Calculated properties

According to ωB97M-V//ωB97X-D3(BJ), the gas-phase ligand exchange AlH(C2H5)2 + BH3 → AlH2(C2H5) + BH2CH2CH3 (remark: not checked against measurements) has a reaction enthalpy at 298 K of -21.5 kJ/mol, a Gibbs energy of reaction at 100 °C and 1 bar of -32.6 kJ/mol, a Gibbs energy of reaction at 200 °C and 1 bar of -36.2 kJ/mol, a Gibbs energy of reaction at 300 °C and 1 bar of -39.8 kJ/mol and a Gibbs energy of reaction at 400 °C and 1 bar of -43.5 kJ/mol.

At the PBE0-D3(BJ)//ωB97X-D3(BJ) level, the gas-phase oxidative addition Ir(hfac)(CO)2 + SiH2Cl2 → IrH(SiHCl2)(hfac)(CO)2 (hfac: hexafluoroacetylacetonate) (remark: the same calculation in ωB97M-V missed its lab check on transition metals' reaction enthalpies) shows a reaction enthalpy at 298 K of -54.8 kJ/mol.

At the r2SCAN-D4//ωB97X-D3(BJ) level, the exchange reaction BH<sub>2</sub>CH<sub>3</sub>(g) + SiH<sub>4</sub>(g) → BH<sub>3</sub>(g) + SiH<sub>3</sub>CH<sub>3</sub>(g) (remark: not checked against measurements) shows a reaction enthalpy at 298 K of 18.1 kJ/mol.

At the PW6B95-D3(BJ)//ωB97X-D3(BJ) level, the gas-phase protolysis YCp3 + N2H4 → Y(NH2NH)Cp2 + CpH (remark: the same calculation in ωB97M-V missed its lab check on transition metals' reaction enthalpies) shows a reaction enthalpy at 298 K of 56.1 kJ/mol.

According to PBE0-D3(BJ)//ωB97X-D3(BJ), the protonolysis reaction Sn(CH<sub>3</sub>)Cl<sub>3</sub>(g) + HCl(g) → SnCl<sub>4</sub>(g) + CH<sub>4</sub>(g) has a reaction enthalpy at 298 K of -67.9 kJ/mol.

At the ωB97M-V//ωB97X-D3(BJ) level, the gas-phase protolysis TaH3Cp2 + HBr → TaH3CpBr + CpH (remark: this method missed its lab check on transition metals' reaction enthalpies) shows a reaction enthalpy at 298 K of 68.1 kJ/mol, a Gibbs energy of reaction at 100 °C and 1 bar of 47.6 kJ/mol, a Gibbs energy of reaction at 200 °C and 1 bar of 42.3 kJ/mol, a Gibbs energy of reaction at 300 °C and 1 bar of 37.3 kJ/mol and a Gibbs energy of reaction at 400 °C and 1 bar of 32.3 kJ/mol.

According to PW6B95-D3(BJ)//ωB97X-D3(BJ), the protonolysis reaction SiH<sub>2</sub>Cl<sub>2</sub>(g) + H<sub>2</sub>(g) → SiH<sub>3</sub>Cl(g) + HCl(g) has a reaction enthalpy at 298 K of 83.7 kJ/mol.

At the ωB97M-V//PBE0-D3(BJ) level, the gas-phase reaction CH3CH2NH2 → CH2NH2 + CH3 (remark: not checked against measurements) shows a reaction enthalpy at 298 K of 343.1 kJ/mol.

According to PBE0-D3(BJ)//ωB97X-D3(BJ), the gas-phase protolysis MgCp2 + HCl → MgCpCl + CpH has a reaction enthalpy at 298 K of -42.7 kJ/mol.

At the r2SCAN-D4//ωB97X-D3(BJ) level, the protonolysis reaction WH<sub>3</sub>F<sub>3</sub>(g) + H<sub>2</sub>(g) → WH<sub>4</sub>F<sub>2</sub>(g) + HF(g) (remark: the same calculation in ωB97M-V missed its lab check on transition metals' reaction enthalpies) shows a reaction enthalpy at 298 K of 125.0 kJ/mol.

According to ωB97M-V//ωB97X-D3(BJ), the homogeneous gas reaction SiH<sub>2</sub>Cl<sub>2</sub> + Br → SiHCl<sub>2</sub> + HBr (abstraction by Br) has a reaction enthalpy at 298 K of 27.7 kJ/mol, a Gibbs energy of reaction at 100 °C and 1 bar of 15.3 kJ/mol, a Gibbs energy of reaction at 200 °C and 1 bar of 11.9 kJ/mol, a Gibbs energy of reaction at 300 °C and 1 bar of 8.5 kJ/mol and a Gibbs energy of reaction at 400 °C and 1 bar of 5.2 kJ/mol.

At the PW6B95-D3(BJ)//ωB97X-D3(BJ) level, the protonolysis reaction Ta(OH)<sub>2</sub>F<sub>3</sub>(g) + H<sub>2</sub>O(g) → Ta(OH)<sub>3</sub>F<sub>2</sub>(g) + HF(g) (remark: the same calculation in ωB97M-V missed its lab check on transition metals' reaction enthalpies) shows a reaction enthalpy at 298 K of 36.6 kJ/mol.

According to PW6B95-D3(BJ)//ωB97X-D3(BJ), the protonolysis reaction Hf(CH<sub>3</sub>O)I<sub>3</sub>(g) + CH<sub>3</sub>OH(g) → Hf(CH<sub>3</sub>O)<sub>2</sub>I<sub>2</sub>(g) + HI(g) (remark: the same calculation in ωB97M-V missed its lab check on transition metals' reaction enthalpies) has a reaction enthalpy at 298 K of -4.8 kJ/mol.

At the r2SCAN-D4//ωB97X-D3(BJ) level, the reaction of RhCl(PF3)2 with SiH2Cl2 to form Rh(SiHCl2)(PF3)2 and HCl in the gas phase (remark: not checked against measurements; an atom bridges the metal and another atom in the product) shows a reaction enthalpy at 298 K of 10.6 kJ/mol.

At the PBE0-D3(BJ)//ωB97X-D3(BJ) level, the gas-phase abstraction Ir(EtCp)(CO)2 + NH2 → Ir(cyclo[C(CH2CH2)CHCHCHCH])(CO)2 + NH3 (remark: the same calculation in ωB97M-V missed its lab check on transition metals' reaction enthalpies) shows a reaction enthalpy at 298 K of -25.3 kJ/mol.

At the r2SCAN-D4//ωB97X-D3(BJ) level, the oxidative addition of HBr to Rh(C<sub>2</sub>H<sub>4</sub>)(acac) in the gas phase, giving RhH(C<sub>2</sub>H<sub>4</sub>)(acac)Br (acac: acetylacetonate) (remark: the same calculation in ωB97M-V missed its lab check on transition metals' reaction enthalpies) shows a reaction enthalpy at 298 K of -163.9 kJ/mol.

According to PW6B95-D3(BJ)//ωB97X-D3(BJ), the exchange reaction Sn(CH<sub>3</sub>)<sub>4</sub>(g) + SiH<sub>2</sub>Cl<sub>2</sub>(g) → Sn(CH<sub>3</sub>)<sub>3</sub>Cl(g) + SiH<sub>2</sub>ClCH<sub>3</sub>(g) (remark: not checked against measurements) has a reaction enthalpy at 298 K of -44.8 kJ/mol.

At the PBE0-D3(BJ)//ωB97X-D3(BJ) level, the exchange reaction WH<sub>3</sub>Cl<sub>3</sub>(g) + BH<sub>3</sub>(g) → WH<sub>4</sub>Cl<sub>2</sub>(g) + BH<sub>2</sub>Cl(g) (remark: not checked against measurements) shows a reaction enthalpy at 298 K of 7.3 kJ/mol.

According to CCSD(T)//ωB97X-D3(BJ), the gas-phase ligand exchange Ti(CH3)Cl3 + AlH(CH3)2 → TiH(CH3)Cl2 + Al(CH3)2Cl (remark: not checked against measurements) has a reaction enthalpy at 298 K of 22.6 kJ/mol.

At the ωB97M-V//ωB97X-D3(BJ) level, the gas-phase abstraction by OH from Ir(N,N'-dimethylacetamidinate)(CO)<sub>2</sub>, giving Ir(CH<sub>3</sub>NC(CH<sub>2</sub>)NCH<sub>3</sub>)(CO)<sub>2</sub> + H<sub>2</sub>O (Me-amd: N,N'-dimethylacetamidinate) (remark: this method missed its lab check on transition metals' reaction enthalpies) shows a reaction enthalpy at 298 K of -86.8 kJ/mol, a Gibbs energy of reaction at 100 °C and 1 bar of -88.2 kJ/mol, a Gibbs energy of reaction at 200 °C and 1 bar of -89.1 kJ/mol, a Gibbs energy of reaction at 300 °C and 1 bar of -90.2 kJ/mol and a Gibbs energy of reaction at 400 °C and 1 bar of -91.3 kJ/mol.

At the ωB97M-V//ωB97X-D3(BJ) level, the protonolysis reaction NbF<sub>5</sub>(g) + CH<sub>3</sub>SH(g) → Nb(CH<sub>3</sub>S)F<sub>4</sub>(g) + HF(g) (remark: this method missed its lab check on transition metals' reaction enthalpies) shows a reaction enthalpy at 298 K of 58.7 kJ/mol, a Gibbs energy of reaction at 100 °C and 1 bar of 63.5 kJ/mol, a Gibbs energy of reaction at 200 °C and 1 bar of 64.8 kJ/mol, a Gibbs energy of reaction at 300 °C and 1 bar of 66.0 kJ/mol and a Gibbs energy of reaction at 400 °C and 1 bar of 67.1 kJ/mol.

According to ωB97M-V//ωB97X-D3(BJ), the gas-phase insertion Co(tmeda)Cl2 + SiF2 → Co(SiClF2)(tmeda)Cl (tmeda: tetramethylethylenediamine) (remark: this method missed its lab check on transition metals' reaction enthalpies) has a reaction enthalpy at 298 K of -111.0 kJ/mol, a Gibbs energy of reaction at 100 °C and 1 bar of -45.6 kJ/mol, a Gibbs energy of reaction at 200 °C and 1 bar of -27.4 kJ/mol, a Gibbs energy of reaction at 300 °C and 1 bar of -9.3 kJ/mol and a Gibbs energy of reaction at 400 °C and 1 bar of 8.7 kJ/mol.

According to PW6B95-D3(BJ)//ωB97X-D3(BJ), the gas-phase abstraction Ru(cod)(CO)3 + NH2 → Ru(cyclo[CH2CH2CHCHCH2CHCHCH])(CO)3 + NH3 (cod: 1,5-cyclooctadiene) (remark: the same calculation in ωB97M-V missed its lab check on transition metals' reaction enthalpies) has a reaction enthalpy at 298 K of -101.6 kJ/mol.

According to PW6B95-D3(BJ)//ωB97X-D3(BJ), the gas-phase ligand exchange Ga(CH3)3 + Si(CH3)3(N(CH3)2) → Ga(N(CH3)2)(CH3)2 + Si(CH3)4 (remark: not checked against measurements) has a reaction enthalpy at 298 K of -11.8 kJ/mol.